Computed values

Formula & Symmetry & Theory & Computed band gap [eV] \\
\hline
rhombohedral HfMo$_{4}$ & R$\bar{3}$m & HSE06 & 0.00 \\